Calculated properties

monoclinic TiMoAl₆ in C2/m, monoclinic, neutral antisite Mo on the Al sublattice (MoAl) (next to 8 Al, 1 Mo and 3 Ti), 24-atom simulation cell by r²SCAN -> mean radial displacement of the defect's first coordination shell (positive outward) -0.021 Å, largest atomic shift in the host crystal 0.092 Å
rock-salt ZrN in Fm-3m, neutral Zr vacancy, 32-atom cell by GGA-PBE -> mean radial displacement of the defect's first coordination shell (positive outward) 0.065 Å, largest atomic shift in the host crystal 0.065 Å
Bi2Sb2S3Se3 in Cm, neutral Se-on-Bi antisite (next to 3 S and 3 Se), 30-atom cell by PBE+D3(BJ) -> mean radial displacement of the defect's first coordination shell (positive outward) -0.089 Å, largest atomic shift in the host crystal 0.307 Å
Sr2Ca2Sb2O in Imm2, neutral O vacancy, 35-atom cell by GGA-PBEsol -> mean radial displacement of the defect's first coordination shell (positive outward) 0.100 Å, largest atomic shift in the host crystal 0.211 Å
rhombohedral Al₇P₂As₅ in R3m, rhombohedral, neutral vacant P site (VP) (site 1 of 2), 56-atom simulation cell by r²SCAN -> mean radial displacement of the defect's first coordination shell (positive outward) -0.145 Å, largest atomic shift in the host crystal 0.477 Å
Bi2ZrWO8 in C2, neutral Bi vacancy (site 2 of 2), 24-atom cell by GGA-PBEsol -> mean radial displacement of the defect's first coordination shell (positive outward) 0.183 Å, largest atomic shift in the host crystal 0.577 Å
orthorhombic TiSe in Pnma, orthorhombic, neutral vacant Se site (VSe), 32-atom simulation cell by GGA-PBEsol -> mean radial displacement of the defect's first coordination shell (positive outward) -0.006 Å, largest atomic shift in the host crystal 0.066 Å
trigonal ordered Cd₀.₂₅Zn₀.₇₅S in P3m1, trigonal, neutral vacant Cd site (VCd), 32-atom simulation cell by GGA-PBEsol -> mean radial displacement of the defect's first coordination shell (positive outward) -0.209 Å, largest atomic shift in the host crystal 0.247 Å